Simulation summary

* Si3PCl (space group P2_1/m, no. 11): AFQMC on cohesion (with the RPA's size correction) E_coh (AFQMC) 4.20 eV per atom, correlation share of E_coh 40 %
* Be4Li2SiP2 (space group I4/mmm, no. 139): AFQMC on cohesion (with the RPA's size correction) E_coh (AFQMC) 3.60 eV per atom, correlation share of E_coh 37 %
* Ca2SbN3 (space group C2/m, no. 12): AFQMC on cohesion (with the RPA's size correction) E_coh (AFQMC) 4.10 eV per atom, correlation share of E_coh 59 %
* Zn4O2NF (space group I-4, no. 82): AFQMC on cohesion (with the RPA's size correction) E_coh (AFQMC) 3.42 eV per atom, correlation share of E_coh 43 %
* ScBO3 (space group Cmcm): AFQMC on cohesion (with the RPA's size correction) E_coh (AFQMC) 6.91 eV per atom, correlation share of E_coh 27 %
* LiNaS (space group P4/nmm, no. 129): AFQMC on cohesion (with the RPA's size correction) E_coh (AFQMC) 3.30 eV per atom, correlation share of E_coh 31 %
* MoZn3O6 (space group R3, no. 146): AFQMC on cohesion (with the RPA's size correction) E_coh (AFQMC) 4.46 eV per atom, correlation share of E_coh 52 %
* ordered Sr0.2Ca0.8O (space group I4/m, no. 87): AFQMC on cohesion (with the RPA's size correction) E_coh (AFQMC) 5.43 eV per atom, correlation share of E_coh 34 %